Computed values

According to LDA, HfNbPd<sub>4</sub> (space group Pmmm) has a N(E) within ~0.2 eV of E<sub>F</sub> of 0.475 states/eV per atom. At the MS-B86bl level, HfTi<sub>2</sub>Ga<sub>3</sub> (space group P-3m1) shows a N(E) within ~0.2 eV of E<sub>F</sub> of 0.858 states/eV per atom. At the optB86b-vdW level, ScZn<sub>2</sub>Al (space group P4/mmm) (cell parameters taken from ScZn<sub>2</sub>Ga) shows a N(E) within ~0.2 eV of E<sub>F</sub> of 0.638 states/eV per atom and an average Fermi velocity of 5.240 10⁵ m/s. At the rVV10 level, Ti2TaSn (space group Fm-3m) shows a N(E) within ~0.2 eV of E<sub>F</sub> of 0.849 states/eV per atom and an average Fermi velocity of 2.973 10⁵ m/s. At the HSE level, IrAgCu<sub>2</sub> (space group P2/m) shows a N(E) within ~0.2 eV of E<sub>F</sub> of 0.575 states/eV per atom and an average Fermi velocity of 4.256 10⁵ m/s. According to MS-PBEl, PtAg<sub>3</sub> (space group Pm-3m) (under uniaxial strain of +1% in the [111] direction) has a N(E) within ~0.2 eV of E<sub>F</sub> of 0.338 states/eV per atom, an average Fermi velocity of 8.371 10⁵ m/s, a total energy per atom referenced to zero strain of 0.640 meV atom⁻¹ and a σ<sub>uniaxial</sub> (tensile > 0) of 1.413 GPa. According to r²SCAN, Ta<sub>5</sub>Fe (space group P4/mmm) (under biaxial strain of +2.4% in the (100) plane, other dimensions fixed) has a N(E) within ~0.2 eV of E<sub>F</sub> of 0.914 states/eV per atom, a spin polarization ratio near the Fermi energy of 5.56 %, a maximum local spin moment of 1.894 Bohr magnetons, a total energy per atom referenced to zero strain of 25.30 meV atom⁻¹ and an avg. in-plane stress (+ = tension) of 9.416 GPa. At the r²SCAN level, WC-type HfS (space group P-6m2) (+1.2% equibiaxial strain in (11-20)) shows a N(E) within ~0.2 eV of E<sub>F</sub> of 0.061 states/eV per atom, a total energy per atom referenced to zero strain of 4.517 meV atom⁻¹ and an avg. in-plane stress (+ = tension) of 3.538 GPa.